Computed values

Cd<sub>3</sub>Al<sub>2</sub>GaAs<sub>3</sub>Se<sub>3</sub> [Cm, #8]
functional: HSE12
E<sub>mix</sub> (ref. CdAlAsSe and CdGaAsSe, both R3m): 0.935 meV atom⁻¹